Computed values

Calculations on the Mössbauer signal from 57Fe nuclei in Fe₂RhCu (Cmmm, #65) with DFT-r2SCAN yield an isomer shift against α-iron (Fe) of 0.11 mm/s, a quadrupole splitting (Fe) of -0.57 mm/s, a field gradient Vzz (Fe) of -3.20 ×10²¹ V/m², a field gradient's asymmetry (Fe) of 0.66 and a spin moment in atomic sphere (Fe) of 3.14 μB.
With DFT-r2SCAN, we obtain for the 57Fe Mössbauer spectrum of Fr2TlFeO4 (I-4) an isomer shift against α-iron (Fe) of 0.29 mm/s, a quadrupole splitting (Fe) of 0.32 mm/s, a field gradient Vzz (Fe) of 1.93 ×10²¹ V/m², a field gradient's asymmetry (Fe) of 0.00 and a spin moment in atomic sphere (Fe) of 3.60 μB.
Calculations on the 57Fe Mössbauer spectrum of TiFeIrAl (F-43m) with DFT-r2SCAN yield an isomer shift against α-iron (Fe) of 0.26 mm/s and a quadrupole splitting (Fe) of 0.00 mm/s.
Calculations on the 57Fe Mössbauer spectrum of Ti3FeCu2Al3 (P-62m) with DFT-r2SCAN yield an isomer shift against α-iron (Fe) of -0.51 mm/s, a quadrupole splitting (Fe) of 0.82 mm/s, a field gradient Vzz (Fe) of 4.93 ×10²¹ V/m² and a field gradient's asymmetry (Fe) of 0.00.
With DFT-r2SCAN, we obtain for the Mössbauer signal from 57Fe nuclei in Ti₃FeB₇ (Cmcm, #63) an isomer shift against α-iron (Fe) of 0.08 mm/s, a quadrupole splitting (Fe) of -0.31 mm/s, a field gradient Vzz (Fe) of -1.75 ×10²¹ V/m² and a field gradient's asymmetry (Fe) of 0.71.
With DFT-r2SCAN, we obtain for the Mössbauer signal from 57Fe nuclei in Mg₂FeH₆ (magnesium iron hexahydride) (Fm-3m, #225) an isomer shift against α-iron (Fe) of -0.09 mm/s and a quadrupole splitting (Fe) of 0.00 mm/s.
Calculations on the Mössbauer signal from 57Fe nuclei in FeCoIr₂Be₂Si₂ (P-4m2, #115) with DFT-r2SCAN yield an isomer shift against α-iron (Fe) of 0.40 mm/s, a quadrupole splitting (Fe) of -0.01 mm/s, a field gradient Vzz (Fe) of -0.074 ×10²¹ V/m² and a field gradient's asymmetry (Fe) of 0.00.
With DFT-r2SCAN, we obtain for the Mössbauer signal from 57Fe nuclei in LiNbFeGe (F-43m, #216) an isomer shift against α-iron (Fe) of 0.03 mm/s and a quadrupole splitting (Fe) of 0.00 mm/s.
Calculations on the Mössbauer signal from 57Fe nuclei in TlCoFe₂Cl₈ (P-1, #2) with r2SCAN+rVV10 yield an isomer shift against α-iron (Fe) of 0.56 mm/s, a quadrupole splitting (Fe) of 1.63 mm/s, a field gradient Vzz (Fe) of 9.44 ×10²¹ V/m², a field gradient's asymmetry (Fe) of 0.49 and a spin moment in atomic sphere (Fe) of 3.60 μB.
Calculations on the Mössbauer signal from 57Fe nuclei in C₄H₁₂FeN₁₀S₄ (P-1, #2) with r2SCAN+rVV10 yield an isomer shift against α-iron (Fe) of 0.43 mm/s, a quadrupole splitting (Fe) of 0.92 mm/s, a field gradient Vzz (Fe) of 5.09 ×10²¹ V/m² and a field gradient's asymmetry (Fe) of 0.73.
Calculations on the Mössbauer signal from 57Fe nuclei in TiV₂Fe (Immm, #71) with DFT-r2SCAN yield an isomer shift against α-iron (Fe) of -0.32 mm/s, a quadrupole splitting (Fe) of 0.45 mm/s, a field gradient Vzz (Fe) of 2.40 ×10²¹ V/m² and a field gradient's asymmetry (Fe) of 0.91.
With r2SCAN+rVV10, we obtain for the Mössbauer signal from 57Fe nuclei in C₂₀H₁₄ClFeNO₂ (P-1, #2) an isomer shift against α-iron (Fe) of 0.41 mm/s, a quadrupole splitting (Fe) of 1.79 mm/s, a field gradient Vzz (Fe) of 10.6 ×10²¹ V/m² and a field gradient's asymmetry (Fe) of 0.23.
With DFT-r2SCAN, we obtain for the Mössbauer signal from 57Fe nuclei in full-Heusler Fe₂NbAl (Fm-3m, #225) an isomer shift against α-iron (Fe) of 0.02 mm/s and a quadrupole splitting (Fe) of 0.00 mm/s.
With DFT-r2SCAN, we obtain for the Mössbauer signal from 57Fe nuclei in TiFeCoGa (F-43m, #216) an isomer shift against α-iron (Fe) of 0.16 mm/s and a quadrupole splitting (Fe) of 0.00 mm/s.
With DFT-r2SCAN, we obtain for the Mössbauer signal from 57Fe nuclei in FeP₄ (iron tetraphosphide) (C2/c, #15) an isomer shift against α-iron (Fe) of 0.09 mm/s, a quadrupole splitting (Fe) of 0.43 mm/s, a field gradient Vzz (Fe) of 2.61 ×10²¹ V/m² and a field gradient's asymmetry (Fe) of 0.01.
With r2SCAN+rVV10, we obtain for the Mössbauer signal from 57Fe nuclei in KFeP (P4/nmm, #129) an isomer shift against α-iron (Fe) of 0.24 mm/s, a quadrupole splitting (Fe) of 0.53 mm/s, a field gradient Vzz (Fe) of 3.16 ×10²¹ V/m², a field gradient's asymmetry (Fe) of 0.08 and a spin moment in atomic sphere (Fe) of 2.59 μB.